- non-crystalline In–Ga–Zn oxide with [In]:[Ga]:[Zn] = 3:2:1, O atom (bonded to 2 In and 1 Ga; 2.87 Å from the defect) at interstitial H (charge -1; as H on metal; nearest metals Zn at 1.7 Å, In at 2.0 Å, Ga at 3.0 Å, In at 3.3 Å and Zn at 3.4 Å): LAK on r²SCAN geometries (remark: such values missed their lab check; a learned potential made the glass; usually not the lowest form at this charge; includes a lasting rearrangement of the glass) oxygen-17 quadrupolar coupling C_Q 4.65 MHz
- wurtzite GaN (P63mc), Li on Ga's site next to Mn on Ga's site, in its lowest form at each charge: r2SCAN (remark: not checked against measurements) (-2/-1) charge transition level above the VBM 1.73 eV, dε(-1/-2)/dP, referenced to the VBM 16 meV/GPa, pressure coefficient of E_C − ε(-1/-2) 20 meV/GPa
- RhCl(CO)2 adsorbed on Rh(211) precovered with 7.5 NH per nm², 1.07 nm² cell: rev-vdW-DF2 (remark: this method missed its lab check on clean surfaces; the layer rearranges into a higher form than its reference, and a lower one may exist; an adsorbed state may be short-lived) adsorption energy, with more negative values meaning stronger binding -3.11 eV
- rhombohedral LaAlO3 (R-3c), interstitial Si, with the pure elements as reservoirs: rev-vdW-DF2 with HSE06 band edges (remark: a lower state may be missing; an unsure finite-size correction; not checked against measurements) formation energy with the Fermi level at midgap 5.43 eV, lowest-formation-energy charge state at midgap 4 e
- 4H-silicon carbide, substitutional aluminum impurity at the silicon site neighboring a substitutional chlorine impurity at the carbon site, 4H polytype, charge 0, on the Si site with 4 C at 1.89 to 1.90 Å and the C site with 4 Si at 1.88 to 1.90 Å, atom: Al with 3 C at 1.91 Å and 1 Cl at 2.28 Å, part of the defect: HSE06 ΔSCF on r²SCAN geometries (remark: such values missed their lab check, which had only other elements) Al 2p core-level shift with respect to Al_Si in the -1 charge state 1.39 eV
- a Mo vacancy near the interface of amorphous HfO2 on monolayer MoS2, 3.0 Å into the monolayer MoS2 from interface 1, at a site bonded to 6 S, Fermi level at the VBM of monolayer MoS2, against bcc Mo: HISS (remark: one site in one model; the carrier is trapped on other atoms nearby; a hybrid's energy for a metal is a doubtful reference; not checked against measurements) formation energy for a defect charge of -1 8.73 eV
- monoclinic hafnium dioxide, substitutional strontium impurity at the hafnium site neighboring an interstitial copper atom, charge -1, atom: Cu with 5 O at 1.95 to 2.53 Å and 3 Hf at 2.49 to 2.78 Å, part of the defect: r²SCAN ΔSCF (remark: such values missed their lab check, which had only other elements) Cu 2p core-level shift with respect to Cu_Hf in the -3 charge state 2.58 eV, Cu 2p initial-state CLS vs. Cu_Hf (q = -3) 2.85 eV, core-hole screening contribution to the Cu 2p binding-energy shift with respect to substitutional Cu_Hf with charge -3 -0.27 eV
- amorphous Ga-Zn-O with Ga:Zn = 1:2, Zn atom (bonded to 3 O and 1 H; to 4 O without the defect; 1.65 Å from the defect) at an O vacancy holding one H (charge -1; as H on metal; the missing O was bonded to 1 Ga and 3 Zn; nearest metals Ga at 1.7 Å, Zn at 1.9 Å, Zn at 2.1 Å, Zn at 2.3 Å and Ga at 3.5 Å): LAK on r²SCAN geometries (remark: such values missed their lab check; a learned potential made the glass; metals trap two of the electrons, and in HSE06 such forms are almost never as stable as charge +1) nuclear quadrupole coupling constant C_Q of ⁶⁷Zn 14.3 MHz
- otherwise H-terminated Si(110), loss peak (mostly the antisymmetric deformation of CH3 bonded to Ge) in the infrared difference spectrum (after less before, reacting groups only, field normal to the surface, 20 cm-1 line width) of the step CH3* + H* → CH4(g) (at two bonded surface atoms (Ge-CH3 and Ge-H)), 1.3 nm² cell: r²SCAN+rVV10 (remark: not checked against measurements; the product may have lower forms) infrared (IR) absorption intensity lost per simulation cell, as for one line of the same height 3.2 km/mol
- C–O bond scission in adsorbed CO on NiSi2(111) (Si-terminated) with 15.6 extra Si atoms per nm², 1.15 nm² cell: rev-vdW-DF2 (remark: this method missed its lab check on clean surfaces' barriers; the barrier may be too high, as the path starts above the reactants' lowest state; the surface itself rearranges; it binds differently on the clean surface) TS energy shift, covered minus clean surface, gas-referenced -0.54 eV
- amorphous-phase CaMgSi2O6, one N2 molecule: transition-state theory on r²SCAN+rVV10 (remark: not checked against measurements; a learned potential made the glass; uncertain by an order of magnitude or more; a real film may be far more permeable; in some cells a lower path may be missing) base-10 logarithm of the dilute-gas permeability P in mol/(m s Pa) at 25 °C, median across 5 cells -48.8, base-10 logarithm of the dilute-gas permeability P in mol/(m s Pa) at 200 °C, median across 5 cells -36.4, base-10 logarithm of the dilute-gas permeability P in mol/(m s Pa) at 400 °C, median across 5 cells -30.1, base-10 logarithm of the dilute-gas permeability P in mol/(m s Pa) at 900 °C, median across 5 cells -23.6
- anatase titania, substitutional aluminum impurity at the titanium site neighboring a substitutional nitrogen impurity at the oxygen site, charge +1, spin 1/2, about Cs symmetry: DD-PBE0 on HSE06 geometries total spin-up minus spin-down population of the Al atoms 0.00 electrons, total spin-up minus spin-down population of the N atoms 0.62 electrons, total spin-up minus spin-down population of the O atoms 0.35 electrons, total spin-up minus spin-down population of the Ti atoms 0.03 electrons
- rock-salt magnesia, substitutional nitrogen impurity at the oxygen site neighboring a substitutional sodium impurity at the magnesium site, charge +1, spin 1/2, about Cs symmetry, nucleus: O with 1 N at 1.46 Å and 4 Mg at 2.01 to 2.26 Å, 1.46 Å from the atom with the most spin: HSE06 (remark: this charge is never the stable one) smallest-magnitude principal value of the ¹⁷O hyperfine tensor 7.59 MHz, ¹⁷O A-tensor eigenvalue of intermediate magnitude 11.7 MHz, ¹⁷O A-tensor eigenvalue of largest magnitude -55.4 MHz, core correction A_1c to the ¹⁷O Fermi-contact hyperfine coupling 15.1 MHz
- hexagonal Ta5N6 (P63/mcm), migration of the fluorine interstitial, at the highest saddle for diffusion in three dimensions, F next to 2 Ta and 4 N, host Ta displaced off the lattice sites: r2SCAN (remark: the real crystal is probably full of vacancies, unlike this ideal one; rough, from a coarse k-mesh) relaxation volume 16.5 Å^3
- zinc-blende gallium(III) arsenide, substitutional oxygen impurity at the arsenic site neighboring a substitutional selenium impurity at the arsenic site, charge +1, spin 1/2, about Cs symmetry, nucleus: As with 4 Ga at 2.45 to 2.47 Å, 10.24 Å from the atom with the most spin: HSE06 (remark: this charge is never the stable one; the isotropic part lacks core polarization; in a test radical the isotropic part was over 25% off the all-electron value) ⁷⁵As hyperfine principal component A_1 (ordered by increasing magnitude) 5.60 MHz, ⁷⁵As A-tensor principal value (second largest in magnitude) 5.67 MHz, ⁷⁵As hyperfine principal component A_zz (largest in magnitude) 10.4 MHz
- α-aluminium oxide (R-3c), substitutional technetium impurity at the aluminum site, charge 0, spin 1, about C1 symmetry, nucleus: O with 3 Al at 1.82 to 1.96 Å and 1 Tc at 2.04 Å, 2.04 Å from the atom with the most spin: r²SCAN on HSE06 geometries ¹⁷O C_Q 2.47 MHz, spin density integrated over the atom's Voronoi cell 0.046 electrons
- m-zirconium oxide, substitutional nitrogen impurity at the oxygen site neighboring a substitutional niobium impurity at the zirconium site, charge -1, spin 1/2, on the O site with 4 Zr at a mean 2.21 Å, about C1 symmetry, nucleus: Zr with 6 O at 2.07 to 2.31 Å and 1 N at 2.19 Å, 3.34 Å from the atom with the most spin: DD-PBE0 on HSE06 geometries (remark: hardly checked against measurements for such a metal; the isotropic part is numerically unsure by about 3 MHz; the isotropic part lacks core polarization) ⁹¹Zr isotropic hyperfine coupling constant -4.64 MHz
- bare WC(0001), ending in W, ordered monolayer of the thiol C18H38S (R-SH → RS* + ½ H2, R = octadecyl), 5.47 molecules per nm², 2 per cell: rev-vdW-DF2 (remark: this kind of calculation missed its lab check; such tilts were far too large) mean polar angle of the tail axes w.r.t. the surface normal 27 °
- product-side complex in the gas-phase protolytic ligand exchange Rh(OH)2F4 + H2O → Rh(OH)3F3 + HF, quartet: ωB97X-D3(BJ) S − S(separated reactants) at 298 K and 1 bar -143.4 J/(mol K), length of the additional O–O bond between the two reactants 2.22 Å, Mayer BO of the additional intermolecular O-O bond between the reactants 0.24, Hirshfeld partial charge summed over the first reactant's atoms -0.11 e, net spin population (α − β) on the first reactant moiety 2.58
- the reaction AlH3(N(CH3)3)* → AlH3* + N(CH3)3* on Al-terminated Al3Ta(110) precovered with 7.2 Br per nm², 1.4 nm² cell: rev-vdW-DF2 (remark: this method missed its lab check on clean surfaces' barriers; the layer has a lower arrangement that the search missed; the surface itself rearranges; may include a further rebuilding of the surface; the saddle is mainly another motion than the bond's breaking) E_TS − E(gas-phase reactant) -0.42 eV
- 2H-WSe2 (P63/mmc), Re on W's site next to interstitial H, 2H polytype, at the measured lattice, charge +1, C2v symmetry: r2SCAN average distance between the defect H and its 2 neighbouring W atoms in a supercell of 72 lattice sites sampled at a single k-point 1.837 Å, total spin moment m_spin 1 μ_B
- gas-phase dissociation Pt(CO)2(py) → Pt(CO)2 + pyridine, py: pyridine: ωB97M-V//ωB97X-D3(BJ) (remark: not checked against measurements) BDE at 0 K 0.57 eV
- perovskite-type CaTiO3 containing 4 K on Ca sites and 4 Ta on Ti sites per 8 formula units, one quasi-random cell, stress-free: PBEsol (remark: not checked against measurements; the perovskite cell's tilts and polarity may come from its cation order) E_form from 0.5 perovskite-type CaTiO3 and 0.5 perovskite-type KTaO3 171.9 meV per formula unit
- cluster of 4 Sn atoms on a MoTe2 monolayer, lowest form found, unreacted with the surface: PBEsol (remark: the same calculation in r2SCAN+rVV10 missed its lab check; the program warned about an electronic state) mean adsorption energy per atom relative to free atoms (positive = exothermic) 2.71 eV